{"compound": "wurtzite GaN", "space_group": "P63mc", "system": "Al on Ga's site next to Mn on Ga's site, charge 0, spin 2, about Cs symmetry, nucleus: Ga with 4 N at 1.94 to 1.95 Å, 3.2 Å from the atom with the most spin, mean of 2 alike", "method": "HSE06", "remark": "the isotropic part lacks core polarization", "Fermi contact term for ⁶⁹Ga [MHz]": 16.4, "⁶⁹Ga anisotropic hyperfine parameter b (A∥ = a + 2b) [MHz]": 1.24}
{"compound": "GaAs", "system": "iridium substituting for gallium, charge +1, spin 1/2, about C3v symmetry, nucleus: Ga with 4 As at 2.45 to 2.46 Å, 8.07 Å from the atom with the most spin, mean of 3 alike", "method": "DD-PBE0 on HSE06 geometries", "remark": "sensitive to the k-mesh; rough, as it's sensitive to the k-mesh; the isotropic part lacks core polarization", "Fermi contact term for ⁶⁹Ga [MHz]": 29.2, "⁶⁹Ga anisotropic hyperfine parameter b (A∥ = a + 2b) [MHz]": 1.00}
{"compound": "monoclinic Ga2O3", "system": "germanium substituting for gallium paired with magnesium substituting for gallium, charge +1, spin 1/2, on the Ga site with 4 O at a mean 1.84 Å and the Ga site with 6 O at a mean 2.00 Å, about C1 symmetry, nucleus: Ga with 4 O at 1.82 to 1.90 Å, 1.9 Å from the atom with the most spin, the higher in isotropic coupling's size of 2 such", "method": "HSE06", "remark": "the isotropic part lacks core polarization", "Fermi contact term for ⁶⁹Ga [MHz]": -56.9, "⁶⁹Ga anisotropic hyperfine parameter b (A∥ = a + 2b) [MHz]": -0.79}